Cd2SnSiO6 (R3); r2SCAN+D3(BJ) (remark: doubtful: it includes the strain energy of another functional's geometry); ΔH_mix relative to CdSnO₃ (R32) and CdSiO₃ (R32) -17.68 meV atom⁻¹